Simulation summary

ZrCo<sub>7</sub>Pd<sub>24</sub> (Pm-3m) | r2SCAN meta-GGA | atomic volume 15 Å3/atom